Formula	System	Theory	Remark	⁷¹Ga QCC (C_Q) [MHz]	Asymmetry parameter of the nuclear quadrupole interaction
low-density non-crystalline InGaZnO4 (mass density 5.24 g/cm³)	Ga atom (bonded to 4 O; 3.70 Å from the defect) at an O vacancy holding one H (charge -1; as H on metal; the missing O was bonded to 1 In and 2 Zn; nearest metals Zn at 1.9 Å, In at 2.4 Å, Zn at 2.8 Å, Ga at 3.2 Å and Ga at 3.4 Å)	DFT (r2SCAN)	such values missed their lab check; a learned potential made the glass; metals trap two of the electrons, and in HSE06 such forms are almost never as stable as charge +1	13.4	0.83